Computed values

At the r2SCAN+rVV10 level, a (2 1 0)-oriented surface of LiCoGa2 in Fm-3m shows an electron work function of 3.82 eV.
At the r²SCAN level, a (3 0 -1)-oriented surface of Cu3AsSe2S2 in C2 shows an electron work function of 5.45 eV.
According to r2SCAN+rVV10, a (10-17)-oriented surface of RbLa4InSb2Te2 in R-3m has an electron work function of 3.02 eV.
According to r2SCAN+rVV10, a (0001)-oriented surface of Nb4SeS7 in P-3m1 has an electron work function of 6.05 eV.
At the r²SCAN level, a (0001)-oriented surface of Sr3Pt2 in R-3 shows an electron work function of 2.46 eV.
At the r2SCAN+rVV10 level, a (1 0 0)-oriented surface of Zn3SbTe2 in Imm2 shows an electron work function of 5.49 eV.
According to r²SCAN, a (1 1 0)-oriented surface of YOsIr in Imma has an electron work function of 3.84 eV.
According to r²SCAN, the (001) surface of Ru3Rh in C2/m has an electron work function of 5.02 eV.
At the r²SCAN level, a (2 1 1)-oriented surface of Fe3Si in Pm-3m shows an electron work function of 4.54 eV.
At the r²SCAN level, a (1 0 0)-oriented surface of Hf3Ge in I-4 shows an electron work function of 3.68 eV.
At the r²SCAN level, the (001) surface of NiPtGeSi in P21/m (no spin) shows an electron work function of 4.53 eV.
At the r²SCAN level, a (2 2 1)-oriented surface of Co3Si in Cmcm shows an electron work function of 4.95 eV.
At the r²SCAN level, a (1 1 1)-oriented surface of NiPtGe in P4/nmm (no spin) shows an electron work function of 5.03 eV.
At the r²SCAN level, a (10-12)-oriented surface of Ti5Si3C in P63/mcm shows an electron work function of 4.05 eV.
According to r2SCAN+rVV10, a (1 0 0)-oriented surface of PdGe2 in Pa-3 has an electron work function of 4.44 eV.
At the r²SCAN level, a (10-17)-oriented surface of ScNi3 in R-3m shows an electron work function of 4.20 eV.